[r²SCAN] tetragonal Ca2Al(SO4)2ClF2·4H2O [I4/m, No. 87]: √⟨u_c²⟩ of S at 298 K = 0.096 Å, rms thermal displacement of S atoms normal to the c axis at 298 K = 0.094 Å, √⟨u_c²⟩ of Cl at 298 K = 0.085 Å, rms thermal displacement of Cl atoms normal to the c axis at 298 K = 0.180 Å, √⟨u_c²⟩ of O at 298 K = 0.126 Å, rms thermal displacement of O atoms normal to the c axis at 298 K = 0.128 Å
[r²SCAN] monoclinic W4Gd2O15 [P21/c, No. 14]: rms displacement of Gd along the a axis at 298 K = 0.082 Å, r.m.s. amplitude of vibration of gadolinium parallel to the b axis at 298 K = 0.079 Å, √⟨u_c²⟩ of Gd at 298 K = 0.086 Å, rms displacement of W along the a axis at 298 K = 0.087 Å, r.m.s. amplitude of vibration of tungsten parallel to the b axis at 298 K = 0.086 Å, √⟨u_c²⟩ of W at 298 K = 0.089 Å
[r2SCAN+U] CoGaAlO4 [P41]: √⟨u_c²⟩ of O at 298 K = 0.066 Å, rms thermal displacement of O atoms normal to the c axis at 298 K = 0.064 Å
[r²SCAN] triclinic Li2Rb2SiO4 [P-1, No. 2]: rms displacement of Si along the a axis at 298 K = 0.080 Å, r.m.s. amplitude of vibration of silicon parallel to the b axis at 298 K = 0.084 Å, √⟨u_c²⟩ of Si at 298 K = 0.092 Å, rms displacement of O along the a axis at 298 K = 0.103 Å, r.m.s. amplitude of vibration of oxygen parallel to the b axis at 298 K = 0.111 Å, √⟨u_c²⟩ of O at 298 K = 0.113 Å
[r²SCAN] hexagonal VNb3S6 [P6322, No. 182]: √⟨u_c²⟩ of Nb at 298 K = 0.059 Å, rms thermal displacement of Nb atoms normal to the c axis at 298 K = 0.056 Å, √⟨u_c²⟩ of V at 298 K = 0.060 Å, rms thermal displacement of V atoms normal to the c axis at 298 K = 0.069 Å, √⟨u_c²⟩ of S at 298 K = 0.068 Å, rms thermal displacement of S atoms normal to the c axis at 298 K = 0.067 Å
[r2SCAN+rVV10] wurtzite AlSb [P63mc]: √⟨u_c²⟩ of Al at 298 K = 0.103 Å, rms thermal displacement of Al atoms normal to the c axis at 298 K = 0.106 Å, √⟨u_c²⟩ of Sb at 298 K = 0.094 Å, rms thermal displacement of Sb atoms normal to the c axis at 298 K = 0.099 Å
[r2SCAN+U] beta-sodium ferrite: rms displacement of Na along the a axis at 298 K = 0.119 Å, r.m.s. amplitude of vibration of sodium parallel to the b axis at 298 K = 0.107 Å, √⟨u_c²⟩ of Na at 298 K = 0.128 Å, rms displacement of Fe along the a axis at 298 K = 0.083 Å, r.m.s. amplitude of vibration of iron parallel to the b axis at 298 K = 0.082 Å, √⟨u_c²⟩ of Fe at 298 K = 0.087 Å
[r²SCAN] monoclinic Pd3Sr2O8 [C2/m, No. 12]: rms displacement of Sr along the a axis at 298 K = 0.081 Å, r.m.s. amplitude of vibration of strontium parallel to the b axis at 298 K = 0.083 Å, √⟨u_c²⟩ of Sr at 298 K = 0.084 Å, rms displacement of Pd along the a axis at 298 K = 0.072 Å, r.m.s. amplitude of vibration of palladium parallel to the b axis at 298 K = 0.063 Å, √⟨u_c²⟩ of Pd at 298 K = 0.062 Å
[r2SCAN+rVV10] monoclinic SnTeSe4 [C2/m, No. 12]: rms displacement of Sn along the a axis at 298 K = 0.140 Å, r.m.s. amplitude of vibration of tin parallel to the b axis at 298 K = 0.096 Å, √⟨u_c²⟩ of Sn at 298 K = 0.111 Å, rms displacement of Te along the a axis at 298 K = 0.153 Å, r.m.s. amplitude of vibration of tellurium parallel to the b axis at 298 K = 0.097 Å, √⟨u_c²⟩ of Te at 298 K = 0.109 Å
[r²SCAN] Na2Ge3P3 [C2/m]: rms displacement of Na along the a axis at 298 K = 0.198 Å, r.m.s. amplitude of vibration of sodium parallel to the b axis at 298 K = 0.153 Å, √⟨u_c²⟩ of Na at 298 K = 0.167 Å, rms displacement of Ge along the a axis at 298 K = 0.107 Å, r.m.s. amplitude of vibration of germanium parallel to the b axis at 298 K = 0.094 Å, √⟨u_c²⟩ of Ge at 298 K = 0.113 Å
[r²SCAN] triclinic CuY2Ge4O12 [P-1, No. 2]: rms displacement of Ge along the a axis at 298 K = 0.081 Å, r.m.s. amplitude of vibration of germanium parallel to the b axis at 298 K = 0.079 Å, √⟨u_c²⟩ of Ge at 298 K = 0.085 Å, rms displacement of O along the a axis at 298 K = 0.109 Å, r.m.s. amplitude of vibration of oxygen parallel to the b axis at 298 K = 0.109 Å, √⟨u_c²⟩ of O at 298 K = 0.106 Å
[r²SCAN] orthorhombic Li2NaAsO4 [Pmn21, No. 31]: rms displacement of Na along the a axis at 298 K = 0.095 Å, r.m.s. amplitude of vibration of sodium parallel to the b axis at 298 K = 0.148 Å, √⟨u_c²⟩ of Na at 298 K = 0.129 Å, rms displacement of Li along the a axis at 298 K = 0.109 Å, r.m.s. amplitude of vibration of lithium parallel to the b axis at 298 K = 0.111 Å, √⟨u_c²⟩ of Li at 298 K = 0.111 Å